Computed values

PBE gives a (100)-oriented surface of HfGeO₄ (Cmmm, orthorhombic) (6.5 Å thick layer) an electron affinity of 6.24 eV.
HSE06 predicts that a neutral vacant silicon site (Va_Si) (site 2 of 2) in Na₂Si₂Se₅ (Cmcm, orthorhombic) (supercell size: 36 atoms) has a calculated widest gap near the Fermi level of 1.103 eV and a calculated gap between filled and empty levels of 1.103 eV.
r2SCAN+rVV10 predicts that a neutral magnesium-on-cadmium antisite defect (Mg_Cd) in ordered Mg₀.₅Cd₀.₅Ag (Fm3̄m, cubic) (supercell size: 32 atoms) has a density of states within about 0.4 eV of the Fermi level of 0.268 states/eV per atom.
PET-OMat-S (machine-learned potential) gives Hf4ZnSn (C2/m) a volume of 21.0 Å³/atom.
PET-OMAD-S (machine-learned potential) predicts that a (0001)-oriented surface of β-Ge₃N₄ (6.1 Å thick layer) has a surface energy of 2.04 J/m2.
PBE gives PtSeTe (P3m1, trigonal) (remark: doubtful: it includes the strain energy of another functional's geometry) a formation energy of -0.31 eV/atom.
WC predicts that Cd4ZnS3Se2 (R3m) has a formation energy of -0.62 eV/atom.
LDA predicts that a substitutional tellurium impurity at the iodine site (Te_I) in rock-salt RbI (Fm3̄m, cubic) (1 out of 16) has a net spin moment of the cell of 1 μB and a largest spin moment on one atom of 0.912 μB.
PBEsol predicts that ordered In₀.₅Al₀.₅P₀.₅As₀.₅ (Pmm2, orthorhombic) has a lattice constant a of 4.065 Å, a lattice constant b of 4.091 Å, a lattice constant c of 5.771 Å, a density of 4.287 g/cm³, a mean distance to the nearest neighbour of 2.450 Å and a mean distance from Al to its 4 nearest neighbours of 2.429 Å.
LDA gives the (100) surface of TiNiSi2 (Pmn21) (3.8 Å film) a density of states within about 0.2 eV of the Fermi level of 0.595 states/eV per atom.
r2SCAN predicts that a substitutional tin impurity at the aluminum site (Sn_Al) in MgAu₂Al (P6₃/mmc, hexagonal) (1 out of 8) has a substitution energy of 1.01 eV.
HSE06@PBE gives a neutral Mo-on-W antisite in WMoS3Se (P3m1) (24-atom cell) a calculated widest gap near the Fermi level of 1.235 eV and a calculated gap between filled and empty levels of 1.235 eV.